TiN(111), with a full layer of NH in the places of the next N, reaction N-H* + Sn(NMe2)4 → N-Sn(NMe2)3* + HNMe2 (first ligand exchange), 0.93 nm² cell by r2SCAN+rVV10 => Sn-N bond length of the newly formed bond in the product 2.02 Å